Calculated properties

At the rSCAN level, VO (space group I4/mmm) (at 2 GPa) shows a largest spin moment on one atom of 2.493 μB.
At the WC level, MnRhGe (space group P-62m, #189) shows a magnetic moment of 1.30 μB/atom.